Task: estimate the rev-vdW-DF2 result for the band of the O-H stretch of OH bonded to Ga (one mode per cell) at the reacting site before the step O-H* + O-Si(SiCl3)Cl2* → (O)2Si(SiCl3)Cl* + HCl (earlier: Si2Cl6 binds at O-H and loses Cl as HCl; SiCl3 = trichlorosilyl) on amorphous InGaZnO4 with 6.9 OH per nm² (1.2 nm² cell) (remark: such values missed their lab check in r2SCAN+rVV10; one small patch, and a learned potential made the glass).
Answer: harmonic wavenumber 3660 cm-1

Q: What does HSE06 give for N on P's site next to interstitial H in zinc-blende GaP [F-43m] (charge 0, spin 1/2, about C3v symmetry, nucleus: N with 1 H at 1.04 Å and 3 Ga at 2.03 Å, part of the defect, 3.16 Å from the atom with the most spin)?
A: The principal ¹⁴N hyperfine value (smallest in size) is 52.6 MHz, the principal ¹⁴N hyperfine value (middle in size) is 52.6 MHz, the principal ¹⁴N hyperfine value (largest in size) is 65.5 MHz and the core-polarization part of the isotropic ¹⁴N hyperfine coupling is -3.23 MHz.

Task: estimate the rev-vdW-DF2 result for an ordered monolayer of the phosphonic acid C6H2F5O3P (R-PO(OH)2 → RPO3H* + ½ H2, R = pentafluorophenyl) on pristine (110) facet of Mo (molecules packed at 2.86 per nm², 1 to a cell).
Answer: mean number of bonds to the surface 4 per molecule and mean bond length from the molecule's O to the surface's Mo 2.30 Å

Q: What does binary-encounter-Bethe (BEB) theory on G0W0 levels//ωB97X-D3(BJ) give for gaseous SiMe2Et (name: ethyldimethylsilicon) (remark: not checked against measurements)?
A: The total electron-impact ionization cross section at 8 eV is 0.0904 Å², the total electron-impact ionization cross section at 10 eV is 0.463 Å², the total electron-impact ionization cross section at 12 eV is 1.07 Å², the total electron-impact ionization cross section at 15 eV is 2.74 Å², the total electron-impact ionization cross section at 20 eV is 6.71 Å² and the total electron-impact ionization cross section at 30 eV is 12.1 Å².

Q: What does r²SCAN give for an In atom (bonded to 6 O; 2.92 Å from the defect) at an O vacancy (charge +2; the missing O was bonded to 4 In; nearest metals In at 2.3 Å, In at 2.5 Å, In at 2.6 Å, In at 2.9 Å and In at 3.2 Å) in a-InGaZnO (In:Ga:Zn = 3:2:1) (remark: not checked against measurements; a learned potential made the glass; without the cell's charged background, about 0.2 eV higher per unit of positive charge; with the core hole its sign may differ)?
A: The initial-state In 1s binding-energy shift (relative to its element's mean in the defect-free film) is -0.03 eV and the initial-state In 1s binding-energy shift (relative to the same atom without the defect) is -0.05 eV.

Task: estimate the HSE06 on r²SCAN geometries result for an O atom (bonded to 2 In, 1 Ga and 1 Zn; 3.36 Å from the defect) at interstitial H (charge -1; as H on metal; nearest metals In at 1.8 Å, Ga at 1.9 Å, In at 2.5 Å, Zn at 2.6 Å and In at 3.2 Å) in a-InGaZnO (In:Ga:Zn = 2:3:1) (remark: such values missed their lab check; a learned potential made the glass; usually not the lowest form at this charge).
Answer: quadrupole coupling C_Q of ¹⁷O -3.40 MHz

Q: What does r²SCAN+rVV10//rev-vdW-DF2 give for CH3CH2CH2CH3 adsorbed on Al/Cu-terminated η2-CuAl(001) (axes b < c < a) (remark: the same calculation in rev-vdW-DF2 missed its lab check)?
A: The adsorption energy (negative if bound) is -0.41 eV and the formation energy (against CH4(g) and H2(g)) is 1.81 eV.

Q: What does HISS give for oxygen-vacancy–hydrogen complex near the interface of an amorphous HfO2 film on amorphous SiO2 (in the amorphous HfO2, 2.0 Å away from interface 1) (remark: one site in one model; the defect moves or rebonds away from this site; a lower structure may be missing; not checked against measurements)?
A: The binding energy (positive if bound) relative to a free H atom (Fermi level at mid-gap of amorphous HfO2) is 2.10 eV.

Task: estimate the r²SCAN+rVV10 result for an unsupported 2-cation-layer slab model of the rutile (P42/mnm) SnO2 (110) surface (clean surface) (remark: this method missed its lab check).
Answer: change from the bulk in the spacing between cation layers 1 and 2 (counted from the surface, mean of both faces) 2.7 %

Q: What does ωB97X-D3(BJ) give for the transition structure for formation of MoO2ClF and SiCl3F via gas-phase ligand exchange of MoO2F2 with SiCl4 (on the singlet potential energy surface)?
A: The Si-F distance (forming bond) is 1.77 Å and the Si-F Mayer bond order (forming bond) is 0.68.

Task: estimate the DD-PBE0 on HSE06 geometries result for Co on Al's site in alpha-Al2O3 [R-3c] (charge +1, spin 1/2, about C3 symmetry, nucleus: Co with 6 O at 1.86 to 1.90 Å, part of the defect and with the most spin) (remark: not checked against measurements).
Answer: quadrupole coupling eQVzz/h of ⁵⁹Co 150 MHz

Q: What does LDA give for polar orthorhombic (Pca21) ZrO2 with Sc on 3.12% of the cation sites and H on 1.56% of the anion sites (stress-free, one quasi-random Zr31ScO63H cell, single domain, axis 1 the long one and 3 along the polarization as counted from fluorite) (remark: not checked against measurements)?
A: The elastic constant C44 is 85 GPa, the elastic constant C55 is 92 GPa and the elastic constant C66 is 127 GPa.

Task: estimate the HSE06 on r²SCAN+rVV10 geometries result for polar orthorhombic (Pca21) Hf0.25Zr0.75O2 with Ti on 6.25% of the cation sites (stress-free, single Zr23Hf7Ti2O64 special quasirandom structure, collective polarization reversal through the nonpolar tetragonal intermediate) (remark: not checked against measurements).
Answer: switching barrier 41.8 meV per formula unit

Q: What does HSE06 ΔSCF on r²SCAN geometries give for C on O's site next to interstitial Li in monoclinic HfO2 [P21/c] (charge +1, on the O site with 4 Hf at 2.14 to 2.25 Å, atom: C with 1 O at 1.63 Å, 4 Hf at 2.13 to 2.33 Å and 1 Li at 2.26 Å, part of the defect) (remark: such values missed their lab check)?
A: The core-level C 1s binding-energy shift (relative to interstitial C at charge +4) is -9.09 eV.

Task: estimate the PBEsol result for the band of the bend of OH bonded to Si (one mode per cell) at the reacting site after the step O-H* + HfCp(NMe2)3 → O-Hf(NMe2)3* + CpH on α-cristobalite SiO2(101) surface with 4.9 single silanol groups per nm² (supercell cross-section 1.6 nm²) (remark: not checked against measurements; the product may have lower forms; rough, from few k-points).
Answer: infrared intensity (per cell, summed over both in-plane directions) 21 km/mol

Task: estimate the r²SCAN result for a defect pair of a carbon self-interstitial and substitutional sulfur on the carbon site in 4H-silicon carbide (hexagonal C site, spin moment 1 μB in charge state +1 and 0 μB in charge state 0, metastable in charge state 0) (remark: this method missed its lab check).
Answer: transition level above valence band (+1/0) 1.28 eV and transition level below conduction band (+1/0) 1.33 eV

Q: What does rev-vdW-DF2 give for the dissociation of Si(CH3)3(OC(CF3)(CHC(CF3)(O)))* into Si(CH3)2(OC(CF3)(CHC(CF3)(O)))* and CH3* on Cu(111) (remark: not checked against measurements)?
A: The reaction energy (each species adsorbed separately) is 0.67 eV.

Task: estimate the r²SCAN+rVV10 result for monoclinic (P21/c) HfO2 with Ba on 6.25% of the cation sites and compensating vacancies on 3.12% of the O sites (clamped to the polar phase's (001) plane at -2% biaxial strain, in its own lowest orientation, one quasi-random Hf30Ba2O62 cell) (remark: the monoclinic phase is strongly distorted).
Answer: mean Born effective charge of Ba 2.86 e, mean Born effective charge of Hf 5.13 e and mean Born effective charge of O -2.57 e

Task: estimate the r²SCAN-D4//ωB97X-D3(BJ) result for the homogeneous gas reaction in which AlF3 and BBr3 swap ligands to yield AlBrF2 and BBr2F (remark: not checked against measurements).
Answer: reaction enthalpy at 298 K -46.3 kJ/mol

Q: What does rev-vdW-DF2 give for the HCOO adsorbate on Ir(211) with an existing adlayer of 1.6 C5H4Me per nm² (cell cross-section 1.82 nm^2)?
A: The net Bader charge on the adsorbate is -0.57 e, the work function change on adsorption is -0.11 eV and the highest harmonic wavenumber of the adsorbate is 2957 cm-1.

Q: What does PBEsol ΔSCF on r²SCAN+rVV10 geometries give for an N atom (bonded to 2 C and Si, and to Zn of the surface) of intact adsorbed SiMe3(NMe2) on bare zinc-blende ZnS(110) (adsorption density 0.82 nm⁻²) (remark: its lab check passed, but had no case like this)?
A: The core-level N 1s binding energy (from the vacuum level of the adsorbate-free surface, calibrated to one measured line) is 404.69 eV.

Q: What does detailed balance with unit sticking on optB88-vdW//rev-vdW-DF2 give for CH3Br on Si-terminated HfSi(210) (b < c < a setting) (remark: the same calculation in rev-vdW-DF2 missed its lab check on binding energies)?
A: The log10 of the desorption rate constant in s⁻¹ (200 °C) is 6.2, the log10 of the desorption rate constant in s⁻¹ (300 °C) is 7.7 and the log10 of the desorption rate constant in s⁻¹ (400 °C) is 8.7.

Q: What does transition-state theory on r²SCAN on r²SCAN+rVV10 geometries give for one H2O molecule in a-MgSiO3 (remark: not checked against measurements; a learned potential made the glass; may hold only below about 10^-10 Pa; for the intact gas, which may also react with the glass; uncertain by an order of magnitude or more; a real film may be far more permeable; in some cells a lower path may be missing, or one of the path's saddles is unconfirmed, so the barrier may be too low, or the gas reacts beyond the saddle, or the top is approximate, as no saddle converged)?
A: The log10 of the permeability in mol/(m s Pa) (dilute gas, 25 °C, median over 5 cells) is -41.8.

Task: estimate the HSE06 on r²SCAN geometries result for Ia-3 In2O3 with 9.5×10²⁰ Te atoms/cm³ occupying 3.12% of the In positions (charge-neutral periodic doping, site bonded to 6 oxygen atoms, cell fixed to the undoped r2SCAN lattice, dopant site symmetry 3, no spin-orbit interaction) (remark: this method missed its lab check; another form is close in energy, and other methods may prefer it).
Answer: rise of the absorption edge (undoped host with as many electrons in rigid bands) 1.213 eV, optical effective mass (undoped host with as many electrons in rigid bands) 0.375 m_e and unscreened plasma energy (undoped host with as many electrons in rigid bands) 1.87 eV

Task: estimate the harmonic transition-state theory on r²SCAN+rVV10//rev-vdW-DF2 result for the surface reaction MoBr4* + SiH3* → MoBr3* + SiH3Br* on the Si-terminated (10-11) surface of hexagonal MoSi2 (remark: the same calculation in rev-vdW-DF2 missed its lab check on barriers; the surface itself rearranges; the path's real top is probably higher; only an estimate, as no saddle converged; further bonds break past the saddle).
Answer: log10 of the forward rate constant in s⁻¹ (200 °C, per site at unit coverages) 3.8, log10 of the forward rate constant in s⁻¹ (300 °C, per site at unit coverages) 5.4, log10 of the forward rate constant in s⁻¹ (400 °C, per site at unit coverages) 6.5 and log10 of the backward rate constant in s⁻¹ (300 °C, per site at unit coverages) 11.0

Task: estimate the LAK ΔSCF on r²SCAN geometries result for a Zn atom (with a share of the trapped electrons; neighbours O at 2.05, 2.05 and 2.09 Å; nearest metal Ga at 2.54 Å; 2.11 Å from the defect) at an O vacancy holding one H (charge -1; as H on metal; the missing O was bonded to 2 Ga and 2 Zn; nearest metals Ga at 1.8 Å, Zn at 2.1 Å, Zn at 2.1 Å, Ga at 2.4 Å and Ga at 3.3 Å) in amorphous Ga-Zn oxide (Ga:Zn = 2:1) (remark: not checked against measurements; a learned potential made the glass; metals trap two of the electrons; includes a lasting rearrangement of the glass; without the cell's charged background, about 0.2 eV higher per unit of positive charge).
Answer: core-level Zn 2p binding-energy shift (relative to its element's mean in the defect-free film) -0.01 eV

Q: What does RPBE on r²SCAN geometries give for Ga on Ta's site in amorphous Ir45Ta55 (mean over sites) (remark: not checked against measurements; a learned potential made the glass; only 2 sites gave a value)?
A: The substitution energy (against bulk Ga and bulk Ta) is 0.01 eV.

Task: estimate the rev-vdW-DF2 result for the reaction Rh(EtCp)(CO)2(g) + 0.1786 CH3CH2OH(g) → Rh(s) + 5/7 cyclo[C(CHCH3)CHCHCHCH](g) + 2.179 CH2CO(g) (remark: this method missed its lab check, putting depositions too far uphill).
Answer: electronic reaction energy 2.79 eV, reaction free energy with each gas at 1 bar (200 °C) 1.21 eV, reaction free energy with each gas at 1 bar (300 °C) 0.93 eV and reaction free energy with each gas at 1 bar (400 °C) 0.65 eV

Task: estimate the LAK with a full core hole on r²SCAN geometries result for an O atom (of a hydroxyl; neighbours Ga at 1.93 Å (which has 4 O), Ga at 1.98 Å (4 O); H at 0.975 Å; 0.98 Å from the defect) at interstitial H (charge +1; as a hydroxyl; nearest metals Ga at 2.4 Å, Ga at 2.5 Å, Zn at 2.8 Å, In at 3.4 Å and Zn at 3.5 Å) in a-InGaZnO (In:Ga:Zn = 1:3:6) (broadening width 1 eV, energies corrected to reproduce the experimental peak in ZnO) (remark: such values missed their lab check; a learned potential made the glass).
Answer: onset of the O K-edge absorption (where the cross-section reaches 0.25 Mb) 534.08 eV, centroid of the O K-edge absorption (over 528 to 548 eV) 539.33 eV, peak energy of the O K-edge absorption (1st of 3 peaks) 536.7 eV, peak energy of the O K-edge absorption (2nd of 3 peaks) 539.1 eV and peak energy of the O K-edge absorption (3rd of 3 peaks) 544.1 eV

Q: What does r²SCAN with HSE06 band edges give for substitutional lead on the silicon site in zircon-type ZrSiO4 (remark: a charge may not be stable)?
A: The zero phonon line (hole capture at charge -1) is 3.97 eV, the relaxation energy (hole capture at charge -1) is 1.23 eV, the mean phonon energy (hole capture at charge -1) is 63 meV, the lower bound on the Huang Rhys factor (hole capture at charge -1) is 19.6, the classical barrier to nonradiative capture (hole capture at charge -1) is 1.53 eV and the emission width at 300 K (hole capture at charge -1) is 0.71 eV.

Task: estimate the ωB97M-V//ωB97X-D3(BJ) result for the gas-phase dissociative ionization e⁻ + SeMePh → SeMe + Ph⁺ + 2 e⁻ (remark: not checked against measurements).
Answer: thermochemical threshold energy at 0 K 11.19 eV

Q: What does r²SCAN + T-matrix and Boltzmann transport give for interstitial Ti in cubic BAs [F-43m] (charge +1, 3 unpaired electrons, no free-carrier scattering) (remark: this method missed its lab check on dopants that give free carriers; leaves out scattering by the defect's spin or reorientation)?
A: The lattice thermal conductivity at 300 K (1e17 defects/cm³) is 1400 W/(m K), the lattice thermal conductivity at 300 K (1e18 defects/cm³) is 1050 W/(m K), the lattice thermal conductivity at 300 K (1e19 defects/cm³) is 395 W/(m K), the lattice thermal conductivity at 300 K (1e20 defects/cm³) is 128 W/(m K) and the lattice thermal conductivity at 300 K (1e21 defects/cm³) is 54.0 W/(m K).